Computed values

formula  space group  theory  average volume per atom [Å^3/atom]
tetragonal Pu2PdN2  I4/mmm  r²SCAN  15.9